First-principles data

DD-PBE0 on HSE06 geometries run on wurtzite AlN (P63mc), Hf on Al's site next to S on N's site, charge +1, spin 1/2, about Cs symmetry, nucleus: N with 3 Al at 1.86 to 1.88 Å and 1 Hf at 2.11 Å, 2.11 Å from the atom with the most spin finished: ¹⁴N isotropic hyperfine coupling constant = -1.15 MHz, nitrogen-14 anisotropic hyperfine parameter (A∥ − a)/2 = 2.15 MHz, e²Qq/h (¹⁴N) = -0.69 MHz, atomic spin population (Voronoi partitioning) = 0.053 electrons
DD-PBE0 on HSE06 geometries run on cubic BN, (C_B + V_B) complex, charge +1, spin 3/2, about Cs symmetry, nucleus: N with 3 B at 1.53 Å, with the most spin finished: ¹⁴N isotropic hyperfine coupling constant = 15.2 MHz, nitrogen-14 anisotropic hyperfine parameter (A∥ − a)/2 = 12.0 MHz, e²Qq/h (¹⁴N) = 2.90 MHz, atomic spin population (Voronoi partitioning) = 0.685 electrons
DD-PBE0 on HSE06 geometries run on wurtzite GaN (P63mc), In on Ga's site next to a vacancy of N, charge 0, spin 1/2, about Cs symmetry, nucleus: N with 4 Ga at 1.94 to 1.96 Å, 1.95 Å from the atom with the most spin, mean of 2 alike finished: ¹⁴N isotropic hyperfine coupling constant = 9.66 MHz, nitrogen-14 anisotropic hyperfine parameter (A∥ − a)/2 = 1.10 MHz, e²Qq/h (¹⁴N) = 0.35 MHz, atomic spin population (Voronoi partitioning) = 0.023 electrons
r²SCAN on HSE06 geometries run on β-N4Si3, point defect Pd_Si, charge -1, spin 3/2, about Cs symmetry, nucleus: N with 3 Si at 1.75 Å, 2.94 Å from the atom with the most spin (remark: the ground state is unsure; in a test radical the isotropic part was over 25% off the all-electron value) finished: ¹⁴N isotropic hyperfine coupling constant = 2.44 MHz, nitrogen-14 anisotropic hyperfine parameter (A∥ − a)/2 = 0.82 MHz